With DFT-HSE06, we obtain for InAl5N6 (R3) a theoretical min. direct gap of 4.297 eV.

Calculations on Mg2 S1 Te6 Zn5 (R3m) (in the Cd$_{2}$Zn$_{5}$STe$_{6}$ lattice) with DFT-r2SCAN yield a theoretical min. direct gap of 1.146 eV.

Calculations on K2AuCuSe2 (C2/m) with DFT-r2SCAN yield a theoretical min. direct gap of 1.693 eV.

With DFT-HSE06, we obtain for Bi1 Li2 O4 Tl1 (I$\bar{4}$2m) a theoretical min. direct gap of 2.858 eV, a direction-averaged hole mass m$_{h}$ (harmonic mean) of 0.967 m_e, an elastic stiffness c11 of 179.0 GPa, an elastic stiffness c12 of 67.04 GPa, an elastic stiffness c13 of 58.25 GPa and an elastic stiffness c33 of 46.61 GPa.

Calculations on As2 Li3 Sc1 (P$\bar{3}$m1) with DFT-HSE06 (remark: doubtful) yield a theoretical min. direct gap of 1.356 eV.

Calculations on Al1 As2 Ga1 (R3m) with DFT-HSE06 yield a theoretical min. direct gap of 1.812 eV.

Calculations on Ac2SeSBr2 (P-4m2) (+0.5% biaxial strain in the (001) plane) with DFT-HSE06 yield a theoretical min. direct gap of 4.159 eV.

With HISS, we obtain for Al6 As1 P2 Sb3 (P3m1) (+3% equibiaxial strain in (11$\bar{2}$0), other strain components zero) a theoretical min. direct gap of 1.116 eV, an E$_{strained}$ − E$_{unstrained}$ of 23.36 meV per atom and an average in-plane stress (tensile positive) of 4.718 GPa.

With rVV10, we obtain for Sn2OH2 (C2/m) (on the lattice of Sn2OF2) a theoretical min. direct gap of 0.350 eV.

With DFT-HSE06, we obtain for Hf2 N2 O1 (I4/mmm) (remark: doubtful: the pseudopotential, basis or grid may have caused an error) a theoretical min. direct gap of 2.917 eV.

With r2SCAN0+SOC, we obtain for HP-Bi2O3 (P31c) (+1.6% biaxial strain in the (0001) plane) a theoretical min. direct gap of 3.725 eV, an E$_{strained}$ − E$_{unstrained}$ of 2.717 meV per atom and an average in-plane stress (tensile positive) of 1.633 GPa. In the lab, unstrained Bi2O3 (β, tetragonal, P-421c) shows a band gap of 2.58 eV.

With LDA (VWN), we obtain for Sb2 Se2 Te1 (R$\bar{3}$m) a theoretical min. direct gap of 0.294 eV.

With DFT-HSE06, we obtain for Al1 Mn1 Ni1 Ti1 (F$\bar{4}$3m) (remark: doubtful) a theoretical min. direct gap of 0.924 eV.

Calculations on Al3 As2 In1 P2 (Amm2) (+1.2% [100] uniaxial strain) with PBE0 yield a theoretical min. direct gap of 2.745 eV.

Calculations on In1 N5 Sc2 Y2 (I4mm) with HSEsol yield a theoretical min. direct gap of 1.187 eV and a direction-averaged hole mass m$_{h}$ (harmonic mean) of 0.385 m_e.

Calculations on Bi1 Li1 S2 (R$\bar{3}$m) with GW (G₀W₀@PBE) yield a theoretical min. direct gap of 1.980 eV.

Calculations on Bi2TeO6 (Ccce) with DFT-HSE06 yield a theoretical min. direct gap of 3.045 eV.

With mBEEF, we obtain for Ca1 S1 Se2 Zn2 (I$\bar{4}$m2) a theoretical min. direct gap of 2.499 eV.

Calculations on Cd2 Hg1 S6 Zn3 (P3m1) with DFT-HSE06 yield a theoretical min. direct gap of 1.885 eV.

Calculations on As4 Ge2 K3 Rb1 (Cm) (-2% [100] uniaxial strain) with DD-r2SCANH yield a theoretical min. direct gap of 2.150 eV.

Calculations on As2 Mg1 (I4$_{1}$22) with B1WC yield a theoretical min. direct gap of 1.528 eV.

With PBEsol+SOC, we obtain for Al1 As1 B2 P2 (Imm2) (P = 2.5 GPa) (remark: doubtful: the gap is so narrow that the bands may be crossed or inverted) a theoretical min. direct gap of 0.193 eV.

With DFT-HSE06, we obtain for Ag2 Hg1 S3 Se1 Sn1 (Cm) a theoretical min. direct gap of 0.864 eV and a direction-averaged hole mass m$_{h}$ (harmonic mean) of 0.304 m_e.

Calculations on Al2 Ga1 In1 O6 (P$\bar{3}$m1) (in the ScInAl$_{2}$O$_{6}$ lattice) with DFT-HSE06 yield a theoretical min. direct gap of 4.228 eV.